crystal; case; theory; remark; ⁶⁷Zn C_Q [MHz]
low-density amorphous InGaZnO4 (5.24 g/cm³); "Zn atom (bonded to 4 O; 3.06 Å from the defect) at an O vacancy (charge +2; the missing O was bonded to 2 In and 2 Zn; nearest metals Zn at 2.3 Å, In at 2.5 Å, Zn at 3.1 Å, Ga at 3.3 Å and In at 3.3 Å)"; HSE06 on r2SCAN geometries; "such values missed their lab check; a learned potential made the glass"; -35.3